Calculated properties

Ca₂MgS₃ (P-3m1) / r²SCAN / electron effective mass in the ab plane 0.45 m_e / effective mass of electrons along the crystallographic c axis 0.50 m_e
UCo (I2₁3) / r²SCAN / cobalt electric field gradient (Vzz) 1.74 ×10²¹ V/m² / asymmetry parameter of the electric field gradient at Co 0.00 / absolute value of eQV_zz/h at the cobalt nucleus 17.7 MHz / highest zero-field quadrupole resonance frequency of the Co nuclei 3.79 MHz
Na₃Co₅O₁₀ (Cm) / r2SCAN+U / magnetic moment 0.0 μB/atom
PbInIO6 (P312) / r²SCAN / average partial charge on lead by Bader partitioning 1.57 e / average partial charge on indium by Bader partitioning 2.00 e / average partial charge on iodine by Bader partitioning 3.59 e / average partial charge on oxygen by Bader partitioning -1.19 e
Sc3PdGa3 (C2/m) / r²SCAN / computed electronic band gap 0.0 eV
Sc₈Zr (Fmm2) / r²SCAN / computed electronic band gap 0.0 eV
RbGaSi₃O₈ (P-1) / r2SCAN shifted to the HSE06 gap / long-wavelength index of refraction 1.53 / electronic dielectric constant 2.35 / n(589 nm) 1.54 / optical anisotropy Δn in the long-wavelength limit 0.005 / 589 nm birefringence 0.005 / Vd 78
LiCa₂IO₆ (R-3) / r²SCAN / enthalpy of formation -2.0 eV/atom
Na₃P₄ (R-3c) / r²SCAN / average partial charge on sodium by Bader partitioning 0.83 e / average partial charge on phosphorus by Bader partitioning -0.63 e
Cd₃F₄ (Cmmm) / r²SCAN / enthalpy of formation -2.1 eV/atom
Y₃MgZn₈ (R3m) / r²SCAN / worst-axis ρ0λ 33.1 ×10⁻¹⁶ Ω m²
Na2TiSi4O11·2H2O (P21/c) / r2SCAN shifted to the HSE06 gap / long-wavelength index of refraction 1.62 / electronic dielectric constant 2.61 / n(589 nm) 1.64 / optical anisotropy Δn in the long-wavelength limit 0.015 / 589 nm birefringence 0.018 / Vd 41